DFT results

Compound	Case	Theory	Remark	Result
Ru(10$\bar{1}$0) with 1.1×10¹⁴ cm⁻² Cl adsorbed on the terrace	etch step *RuCl3 + *Cl → RuCl4(g) (the Ru is an adatom, and takes Cl from the terrace), cell area 0.92 nm²	r2SCAN+rVV10	not checked against measurements; a structure isn't fully relaxed; r2SCAN+rVV10's magnetism here may be an artefact; the open-shell product is less sure	reaction energy including product desorption 8.42 eV
(110) surface of germanium with every outermost atom terminated by a single hydrogen atom	etch step (*Ge)(*GeH)2GeH + F2(g) → (*Ge)(*GeH)2GeF + HF(g) (F2 replacing H), in-plane cell area of 1.36 nm²	rev-vdW-DF2//r2SCAN+rVV10	not checked against measurements	ΔE (separated reactants → separated products) -5.87 eV
CH$_{3}$NH$_{2}$* → CH$_{3}$NH* + H* on Al/Ru-terminated RuAl(110)	-	rev-vdW-DF2	not checked against measurements	energy of reaction with all species adsorbed separately -0.19 eV
the reaction Rh(EtCp)(cod)* → Rh(cod)* + (EtCp)* on Rh(100)	cod: 1,5-cyclooctadiene	optB88-vdW//rev-vdW-DF2	this method puts whole depositions too far uphill; an adsorbed state has a lower form, perhaps behind a barrier	energy of reaction with all species adsorbed separately -2.59 eV
reaction ZrCpCl3* + H* → ZrCl3* + CpH* on Si-terminated ZrSi2(021) (axes c < a < b)	-	RPBE//rev-vdW-DF2	this method puts whole depositions too far uphill	energy of reaction with all species adsorbed separately 0.36 eV
reaction AlH2(hfac)* → AlH(hfac)* + H* on Al/Cu-terminated θ-CuAl2(101)	hfac: hexafluoroacetylacetonate	rev-vdW-DF2	this method puts whole depositions too far uphill	energy of reaction with all species adsorbed separately -0.33 eV
adsorbate-free GaSb(110)	etch step (*Br)(*Sb)GaBr2 → the surface without it + GaBr3(g) (GaBr3 leaving; once the site has reacted with 3 Br2), cell area 1.58 nm²	rev-vdW-DF2//r2SCAN+rVV10	not checked against measurements	ΔE$_{rxn}$ (separated products, best site found) 0.87 eV
the reaction Ni(CH3CH(CH3)NCHCHNC(CH3)CH3)* → Ni* + CH3CH(CH3)NCHCHNC(CH3)CH3* on Ni/Si-terminated NiSi(010) (axes b < a < c)	-	r2SCAN+rVV10//rev-vdW-DF2	this method puts whole depositions too far uphill	energy of reaction with all species adsorbed separately -0.20 eV
CH$_{3}$CH(CH$_{3}$)NC(CH$_{2}$)NCH(CH$_{3}$)CH$_{3}$* → CH$_{3}$CH(CH$_{3}$)NC(CH)NCH(CH$_{3}$)CH$_{3}$* + H* on Co/Si-terminated CoSi$_{2}$(110)	-	RPBE//rev-vdW-DF2	not checked against measurements	energy of reaction with all species adsorbed separately -0.04 eV
Si(100)-(2×1) passivated with one F per dimer atom (two per dimer)	etch step F(g) → F (on its neighbour Si), with the surface's Si-Si parted (the first reaction of F• near the Si-Si back bond of (*Ge)(*Si)SiF2; once the site has reacted with 1 F2; Ge in place of one of the site's Si neighbours), cell area 1.18 nm²	r2SCAN+rVV10	not checked against measurements	reaction energy from the separated reactants to the product -3.17 eV
NH$_{2}$* + O* → NH* + OH* on the Si-terminated HfSi(210) surface (b < c < a)	-	rev-vdW-DF2	not checked against measurements	energy of reaction with all species adsorbed separately 0.24 eV
amorphous SnO2	reaction Sn-O + NH3 → Sn-NH2 + H-O of one molecule with one Sn-O bond, at one 2.04 Å bond picked for a low product, with the attacked Sn bonded to 6 O, and the leaving O to 2 Sn at an angle of 141° to the bond	rev-vdW-DF2 on r2SCAN+rVV10 geometries	the same calculation in r2SCAN+rVV10 missed its lab check on reaction energies; a learned potential made the glass; other bonds change too; the search is unsure in glasses with a metal	E(product) − E(empty glass) − E(free molecule) -0.62 eV
hydroxylated bixbyite Y$_{2}$O$_{3}$(111) (3.1 bridging OH nm⁻²)	reaction O-H* + WF6 → O-WF5* + HF (first ligand exchange), surface supercell of 1.94 nm²	RPBE//r2SCAN+rVV10	not checked against measurements; other bonds change too	ΔE$_{rxn}$ from the separated reactants to the separated products -1.01 eV; pre-desorption reaction energy, from separated reactants to adsorbed products -1.49 eV; desorption energy E$_{des}$ (gaseous product) 0.48 eV
clean bixbyite Sc$_{2}$O$_{3}$(111)	ligand transfer O* + SOCl2 → O-SOCl* + Cl*, which hands Cl to a top Sc atom (originally bonded to 5 O), cell area 1.67 nm²	r2SCAN+rVV10	not checked against measurements; the ligand ends on another atom	reaction energy from the separated reactants to the product -3.21 eV; ΔE$_{rxn}$ (separated reactants → product, most favourable site found) -3.42 eV
reaction Ta((CH3)3CN)(HN(CH3)2)N* → Ta((CH3)3CN)N* + HN(CH3)2* on N-terminated ε-TaN(10-11)	-	RPBE//rev-vdW-DF2	this method puts whole depositions too far uphill	energy of reaction with all species adsorbed separately -0.02 eV
Si-rich a-SiN:H with 13 at.% H (Si$_{52}$N$_{56}$H$_{16}$ model)	reaction Si-Si + NH3 → Si-NH2 + H-Si of one molecule with one Si-Si bond, for a typical Si–Si bond of 2.34 Å, with 3 N and 1 Si neighbors on the attacked atom and 2 N and 2 Si on the leaving atom, whose other bonds make angles of 98°, 118° and 121° with this bond	r2SCAN on r2SCAN+rVV10 geometries	the same calculation in r2SCAN+rVV10 missed its lab check on reaction energies; the glass is a bond-switching model; other bonds change too	E(product) − E(empty glass) − E(free molecule) 1.33 eV
non-crystalline SiC hydrogenated to 42 at.% H (cell formula Si$_{40}$C$_{44}$H$_{60}$)	reaction Si-H + HBr → Si-Br + H2 of one molecule with one Si-H bond, one 1.48 Å bond chosen as representative, whose attacked Si has 1 H, 1 C and 2 Si neighbours and whose leaving H has 1 Si	r2SCAN on r2SCAN+rVV10 geometries	the same calculation in r2SCAN+rVV10 missed its lab check on reaction energies; the glass is a bond-switching model; includes a lasting rearrangement of the glass	final-state energy relative to the free reactant molecule and pristine glass (by-product in the gas phase, negative if exoergic) 0.29 eV
a-Hf$_{2}$Si$_{2}$O$_{5}$N$_{2}$	reaction Si-N + HCl → Si-Cl + H-N of one molecule with one Si-N bond, lowest-lying among such bonds considered	r2SCAN+rVV10	this method missed its lab check on reaction energies; a learned potential made the glass; the search is unsure in glasses with a metal	E(product) − E(empty glass) − E(free molecule) -1.18 eV
bare Ni(111)	etch step HCl(g) → Cl (on 3 Ni) + H (on 3 Ni) (HCl breaking its H-Cl bond), 0.83 nm² cell	rev-vdW-DF2//r2SCAN+rVV10	not checked against measurements	reaction energy from the separated reactants to the product -1.76 eV
amorphous Si$_{2}$N$_{2}$O with NH$_{2}$, OH and NH surface densities of 1.7, 3.4 and 3.4 nm⁻², respectively	etch step (*N)(*O)2Si(NH2) + HF(g) + NH3(g) → (*N)(*O)SiF(NH2) + *OH + NH3(g) (HF breaking the Si-O back bond, with NH3 as the proton's relay), site: Si, initial bonds: O 1.63 Å, O 1.64 Å, N 1.71 Å, N 1.72 Å, bond broken: 1.63 Å, cell area: 1.18 nm²	RPBE//r2SCAN+rVV10	not checked against measurements; one patch of a glass that a learned potential made; one site of one small amorphous model; the surface is metastable, as it has a lower form	ΔE$_{rxn}$ (separated reactants → separated products, best site found) -0.09 eV
the reaction IrH(PF3)4* → IrH(PF3)3* + PF3* on Ir(111) precovered with 5.0 P per nm²	1.61 nm² cell	RPBE//rev-vdW-DF2	this method puts whole depositions too far uphill; the surface itself rearranges; the layer rearranges into a higher form than its reference, and a lower one may exist	energy of reaction with all species adsorbed separately -0.62 eV
B/P co-doped amorphous silica (3 B and 2 P per 14 Si, Si$_{28}$B$_{6}$P$_{4}$O$_{75}$ supercell)	reaction P-O + CH3OH → P-OCH3 + H-O of one molecule with one P-O bond, lowest-lying among such bonds considered	r2SCAN+rVV10	this method missed its lab check on reaction energies; the glass is a bond-switching model	E(product) − E(empty glass) − E(free molecule) -0.83 eV
a-SiBCN (8 at.% H, Si$_{28}$B$_{24}$N$_{54}$C$_{8}$H$_{10}$ supercell)	reaction B-C + CH3OH → B-OCH3 + H-C of one molecule with one B-C bond, one bond picked for low TS energy, r = 1.53 Å, attacked B coordination: 2 N + 1 C, leaving C coordination: 2 B + 2 Si (86°, 113°, 129° to the bond)	r2SCAN+rVV10	this method missed its lab check on reaction energies; the glass is a bond-switching model; this glass's gap and easiest reactions may be those of defects	E(product) − E(empty glass) − E(free molecule) -0.44 eV
borosilicate glass with four B to 15 Si (modelled as Si30B8O72)	reaction Si-O + H2 → Si-H + H-O of one molecule with one Si-O bond, at one 1.62 Å bond picked for a low transition state, with the attacked Si bonded to 4 O, and the leaving O to 1 B and 1 Si at an angle of 136° to the bond	rev-vdW-DF2 on r2SCAN+rVV10 geometries	the same calculation in r2SCAN+rVV10 missed its lab check on reaction energies; the glass is a bond-switching model	E(product) − E(empty glass) − E(free molecule) 0.78 eV